Simulation summary

Task: estimate the DFT-PBE result for Zn on the Al site (ZnAl) (next to 8 Al and 4 Ta) in Al6NbTa in P4/mmm (doped with 16.7% zinc).
Answer: lattice constant a 3.845 Å, lattice constant c 8.654 Å, mean distance from the doped site to its 12 nearest neighbours 2.820 Å and change in volume per atom -0.051 %

Q: What does DFT-PBEsol give for alpha-quartz O2Si (10-10) (5.7-Å-thick slab)?
A: The surface energy is 2.0 J/m².
When it is measured, the surface energy is 1.03 J/m² (quartz, single crystal, (10-10) face, fracture surface energy).

Q: What does DFT (LDA) give for CsI (001) in Fm-3m (15.3-Å-thick slab)?
A: The ionization energy is 5.4 eV.
In the lab, CsI (Pm-3m) shows an ionisation energy of 6.4 eV (photoemission threshold).

Task: estimate the PBEsol+SOC result for Ru (0001) (8.6-Å-thick slab).
Answer: work function 5.2 eV
In experiments on it, the work function is 5.52 eV (single crystal, (0001) face, photoemission).

Task: estimate the mBJ result for InTiF4 in P-43m.
Answer: largest spin moment on one atom 0.902 μB

Task: estimate the DFT-PBEsol result for AgCoCuIn in P3m1.
Answer: magnetic moment 0.4 μB per atom

Task: estimate the PBE+D3(BJ) result for a sheet of WS2 in P63/mmc (4 layers).
Answer: mean distance to the nearest neighbour 2.408 Å, height between the outermost atoms 21.41 Å and mean spacing of the layers 6.086 Å

Task: estimate the DFT-PBE result for a neutral Ga-on-Sb antisite (next to 2 Ga and 2 In) in In2GaAlSb4 in P-4m2 (32-atom cell).
Answer: mean outward shift of the defect site's first shell of neighbours -0.142 Å and largest shift of a host atom 0.196 Å

Task: estimate the PET-OMAD-S (machine-learned potential) result for InGa2AlAs4 in Cm.
Answer: formation energy -0.3 eV per atom

Q: What does PET-OMat-S (machine-learned potential) give for Cd3HgMgSe5 in Cm?
A: The volume is 29 Å³ per atom.

Task: estimate the SCAN result for Li2MgSi in P-43m.
Answer: calculated widest gap near the Fermi level 0.343 eV and calculated gap between filled and empty levels 0.343 eV

Task: estimate the revPBE+D3(BJ) result for Cd3MgSe8Zn4 in P3m1.
Answer: electron effective mass 0.10 electron masses

Q: What does DFT-PBE give for AlGa2N4Sc in Cm?
A: The shear modulus (Hill average) is 127.9 GPa, the Young's modulus (Hill average) is 318.4 GPa, the highest zone-centre vibration of the computed cell is 660.0 cm⁻¹, the energy of mixing from Sc3AlN4 and Ga3AlN4 in the C2/m structure is 2.204 meV/atom, the Poisson's ratio (Hill average) is 0.245 and the longitudinal speed of sound in a polycrystal is 8.211 km/s.

Task: estimate the optB88-vdW result for a neutral S vacancy (VS) (next to 1 Hg and 3 Zn) in Hg2S3SeZn2 in P3m1 (32 atoms per supercell, pure elements as reference).
Answer: formation energy 2.0 eV

Q: What does DFT-PBE give for InLu2Pd2 (100) in P4/mbm (7.5-Å-thick slab)?
A: The surface energy is 1.3 J/m².

Q: What does TPSS give for N substituting for O (site 2 of 3) in KLaTi2O6 in P4/mmm (16.7% N)?
A: The net spin moment of the cell is 1 μB and the largest spin moment on one atom is 0.510 μB.